Computed values

r2SCAN on HSE06 geometries predicts that a S–Ti defect pair (S_O–Ti_Hf) in monoclinic HfO2 in P2_1/c, #14 (charge -2, spin 1, on the O site with 3 Hf at a mean 2.08 Å, about C1 symmetry, nucleus: O with 2 Hf at 1.99 to 2.03 Å and 1 Ti at 2.19 Å, 2.19 Å from the atom with the most spin) has an e²qQ/h for ¹⁷O of 1.14 MHz and a net unpaired spin inside the atomic Voronoi polyhedron of 0.033 electrons.